At the BEEF-vdW level, F_N (next to 6 Nb) in N4 Nb3 Zr1 (#187) (sublattice concentration 1/16) shows a density of states within about 0.4 eV of the Fermi level of 0.333 states/eV per atom.

At the DFT (PBEsol) level, P_Ni⁰ in Ni1 P1 Y1 (#194) (36-atom supercell, referenced to the pure elements) shows a formation energy of 1.14 eV.

At the rev-vdW-DF2 level, the C2 Nb1 Si1 (100) surface (#31) (thickness t = 9.5 Å) shows a work function of 4.50 eV.

According to AM05, a neutral O vacancy (site 1 of 6) in BaLaMnNbO6 (P1) (30-atom cell) (remark: not the ground state; doubtful) has a net spin moment of the cell of 13 μB and a largest spin moment on one atom of 4.289 μB.

According to r2SCAN meta-GGA, Sc_Au⁰ in Au1 Ni2 Sc1 (#123) (32 atoms/cell) has a density of states within about 0.4 eV of the Fermi level of 0.339 states/eV per atom.

At the r2SCAN+D4 level, a neutral Cu interstitial in Ga3Al3P4As2 (P-4m2) (24-atom cell, from the pure elements) shows a formation energy of 2.12 eV.

At the WC level, Vac_Ga⁰ in F5 Ga1 Ti1 (#15) (28 atoms/cell) shows a net spin moment of the cell of 1 μB and a largest spin moment on one atom of 0.363 μB.

According to r2SCAN meta-GGA, Hᵢ⁰ in Al3 U1 (#221) (32-atom simulation cell, U-rich chemical potentials) (remark: doubtful: it includes the strain energy of another functional's geometry) has a formation energy of 0.15 eV.

According to DFT (PBEsol), the Co8 V5 (10-11) surface (#166) (thickness t = 3.9 Å) has a mean distance to the nearest neighbour of 2.285 Å, a distance between the film's outermost nuclei of 3.107 Å and a shortest distance between two atoms of 2.229 Å.

According to r2SCAN meta-GGA, the Sc4 Sr1 Zn5 (110) surface (#123) (thickness t = 9.6 Å) has a surface energy of 1.12 J/m².

According to r2SCAN meta-GGA, CoPd3 (R-3m) has a density of states within about 0.2 eV of the Fermi level of 0.868 states/eV per atom, a mean Fermi velocity of 4.134 10⁵ m/s, a spin polarisation near the Fermi level of -59.57 % and a largest spin moment on one atom of 2.188 μB. Experiment gives CoPd3 (phase not stated) an ordered moment of 1.92 μB (for Co, neutron diffraction).

At the WC level, the Al1 Au6 La2 (11-20) surface (#164) (thickness t = 12.5 Å) shows a work function of 4.21 eV.